Simulation summary

Cs2CdP2O7 [Pnma, #62] was studied in HSE, where its theoretical least direct gap equals 5.24 eV and its density equals 3.96 g/cm³.
Within HSE, Co(CN)3 [Fm-3m, #225] is found to have a theoretical least direct gap of 5.28 eV.